Computed values

Cu2AsTe [P-6m2]; hybrid DFT (HSE06); formation energy: 0.1 eV atom⁻¹
HfRhIrSn [F-43m]; HISS; calculated energy gap: 0.0 eV
Rb2VF4 [I4/mmm], +1% biaxial strain in the (001) plane, other dimensions held; WC; maximum site-projected spin moment: 2.686 μ_B
V2MoO8 [Cmm2], +2% uniaxial strain along [100], other dimensions held; DFT (r2SCAN) (remark: without LO-TO splitting); ω_max(Γ): 1005 cm^-1
HfAuCl₆ (hafnium gold chloride) [P1̄, no. 2]; DFT (LDA); electronic density of states near the Fermi level (within about 0.2 eV): 0.582 states/eV per atom
Cd₃MgS₂Se₂ [R3m, no. 160]; HSEsol; calculated minimum vertical band gap: 1.207 eV; hole eff. mass (directional harmonic avg.): 0.502 m_e
BrCsF₂ [R3̄m, no. 166]; DFT (PBEsol); hole eff. mass (directional harmonic avg.): 2.371 m_e; Hill-averaged shear modulus G_H: 7.59 GPa; Young's modulus E in the Hill approximation: 19.89 GPa; elastic constant C11: 22.30 GPa; elastic constant C12: 11.51 GPa
Si2GeGa [Cm]; LAK; mean atomic volume: 20 Å³ per atom